Computed values

When an O atom (bonded to 1 Ga and 3 Zn; 2.61 Å from the defect) at interstitial H (charge +1; as a hydroxyl; nearest metals Zn at 2.4 Å, In at 2.7 Å, In at 2.7 Å, In at 2.8 Å and Zn at 2.9 Å) in a-In–Ga–Zn–O with cation ratio In:Ga:Zn = 2:1:2 is calculated with r2SCAN meta-GGA (remark: not checked against measurements; a learned potential made the glass; without the cell's charged background, about 0.2 eV higher per unit of positive charge; with the core hole its sign may differ), the ΔEB(O 1s, initial state) with respect to the pristine-film O average is -0.27 eV and the change in the atom's initial-state O 1s binding energy on introducing the defect is -0.14 eV.

When Al diffusion along the Σ17 (530)[001] symmetric tilt grain boundary in bcc Mo is calculated with RPBE (remark: the same calculation in r2SCAN missed its lab check), the Q = E_f + Em along [001] (E_f = 0 if no defect must form) is 2.27 eV and the Q = E_f + Em along [3-50] (E_f = 0 if no defect must form) is 2.67 eV.

We ran HSE06//r2SCAN+rVV10 on the removal of one surface atom as TiF4(g) on rearranged form of fluorinated rutile TiO2(110), with terminal F and bridging F, after replacing 3.5 O per nm² by 2 F each (1.15 nm² cell) (remark: not checked against measurements; a rebuilt layer, which a real surface needn't reach; an upper bound; sensitive to the slab's thickness) and found that its energy cost of removal at the easiest site found, with any ligands abstracted from the surface is 2.42 eV.

We ran DD-r2SCAN on a carbon–vacancy defect pair (CAl–VO) in α-alumina (total spin moment of 0 μB in the +1 charge state and 1 μB in the 0 charge state, with a metastable structure in the +1 charge state) (remark: it has rearranged away from the named sites; one charge is never the lowest (negative U); such barriers missed their lab check, and real ones can be far lower) and found that its classical barrier for electron capture at charge state +1 (configuration-coordinate diagram) is 1.76 eV, its Marcus activation energy for electron capture by the defect in charge state +1 is 1.46 eV, its hole capture barrier Eb (classical, CCD, initial charge state q = 0) is 1.47 eV and its hole capture barrier from Marcus theory (initial charge state 0) is 1.21 eV.

We ran optB86b-vdW on a bilayer of boron phosphide on WSSe (Se-W-S from the bottom) sliding from AbA Bc to AbA Ca stacking (stacking written from the bottom layer up, anion sites capitalized, lattice mismatch fully accommodated by strain) (remark: not checked against measurements; sensitive to the choice of valence shells) and found that its interlayer binding energy (in AbA Bc stacking) is 24.83 meV/Å².

When the gold interstitial (Au_i) in rutile magnesium fluoride is calculated with DD-RSH-CAM (remark: a lower state may be missing; the guest may have taken a host atom's site; this method missed its lab check on levels), the emission bandwidth at 300 K for electron capture by a center of charge +2 is 0.95 eV.

We ran r2SCAN+rVV10//rev-vdW-DF2 on H2O on Rh(111) with 11.9 preadsorbed F atoms per nm² (in-plane cell area 1.01 nm²) (remark: the same calculation in rev-vdW-DF2 missed its lab check on clean surfaces; the slab's lower magnetic state isn't used) and found that its E_ads (negative if bound) is -1.69 eV and its change in E_ads with respect to the pristine surface (positive = less strongly bound) is -1.05 eV.

When the TiN/o-ZrO2/TiN stack in short circuit ((001)-oriented Pca2_1 film, Ti-terminated (111) electrodes) (8 cation planes thick, rock-salt TiN strained to fit the film, abrupt single-domain model, polarization counted from cubic fluorite, with 1/2 O removed for each outermost cation at its top interface, polarized away from the top interface) is calculated with PBEsol on r2SCAN+rVV10 geometries (remark: not checked against measurements; a band edge is near the Fermi level in r2SCAN+rVV10, so carriers may spill into the film in the reference capacitor; electrons in the film probably pin an interface's barrier in the reference capacitor), the n-type Schottky barrier shift at the top interface with respect to the stoichiometric case is -0.01 eV.

When (0001) cleavage through a layer of substitutional V on Co sites in cobalt (Co) (P63/mmc, no. 194) (4.78 V atoms/nm² (1 per 4 primitive surface cells), charge-neutral supercell, cleaved between atomic layers 1.98 Å apart) is calculated with r2SCAN+rVV10 on rescaled PBEsol geometries (remark: not checked against measurements), the estimated change in peak cohesive stress (σ_max − σ_max,pure)/σ_max,pure at the PBEsol peak-traction opening is -3.8 %.

When a vacancy–hydrogen defect pair (V_N–H_i) in β-silicon nitride (N site with 3 Si ligands, mean bond length 1.74 Å, net spin moment 1 μB when the charge is -1 and 0 μB when it is -2, metastable geometry at charge -2) is calculated with r2SCAN meta-GGA (remark: one charge is never the lowest (negative U); such barriers missed their lab check, and real ones can be far lower), the classical barrier for electron capture at charge state -1 (configuration-coordinate diagram) is 0.06 eV, the Marcus activation energy for electron capture by the defect in charge state -1 is 0.06 eV and the hole capture barrier from Marcus theory (initial charge state -2) is 1.33 eV.

We ran optB86b-vdW on r2SCAN geometries on vacancy-mediated migration of bismuth in AlSc (Pm-3m, no. 221) (substitutional on the Al site, paired with V_Al) (remark: not checked against measurements) and found that its solute–vacancy binding energy (positive = attractive) is 0.33 eV.

When a neutral Mg atom on Ga's site in bare GaAs(111)A(2×2) slab (A = 1.66 nm² per surface cell) is calculated with HSE06-D3(BJ)//r2SCAN+rVV10 (remark: r2SCAN+rVV10 missed its lab check; a carrier lies partly on the slab's underside; its electronic state is in doubt), the ΔE_seg, 5th atomic layer → surface layer (< 0 if favourable) is -0.36 eV and the segregation energy from the fifth to the third atomic layer (negative if favorable) is -0.19 eV.